Calculated properties

formula; case; functional; remark; ¹⁷O C_Q [MHz]; EFG asymmetry parameter η
amorphous InGaZnO4 of low density (5.53 g/cm³); "O atom (bonded to 2 In and 1 Ga; 1.96 Å from the defect) at interstitial H (charge -1; as a hydroxyl; nearest metals Zn at 2.6 Å, In at 2.8 Å, Ga at 2.9 Å, Ga at 2.9 Å and In at 3.1 Å)"; r²SCAN; "such values missed their lab check; a learned potential made the glass; it may ionize in a larger cell; metals trap two of the electrons, and in HSE06 such forms are almost never as stable as charge +1"; 4.37; 0.49